Computed values

DFT-HSE06 gives a N substitutional in diamond-cubic Ge [Fd3̄m] (at the measured lattice, charge 0, spin 1/2, about C3v symmetry, nucleus: Ge with 1 N at 2.10 Å and 3 Ge at 2.50 Å, 3.44 Å from the atom with the most spin) (remark: probably depends on the cell's size; sensitive to the k-mesh; rough, as it's sensitive to the k-mesh; the isotropic part lacks core polarization) an isotropic ⁷³Ge hyperfine constant of -5.76 MHz and a uniaxial part (A∥ − A_iso)/2 of the Ge-73 hyperfine tensor of -2.48 MHz.

r²SCAN on HSE06 geometries gives interstitial C in zinc-blende SiGe [F-43m] (an ordered alloy, charge -1, spin 1/2, about Cs symmetry, nucleus: Ge with 1 C at 1.88 Å and 2 Si at 2.32 Å, with the most spin) (remark: the isotropic part lacks core polarization) an isotropic ⁷³Ge hyperfine constant of -48.5 MHz and a uniaxial part (A∥ − A_iso)/2 of the Ge-73 hyperfine tensor of -21.6 MHz.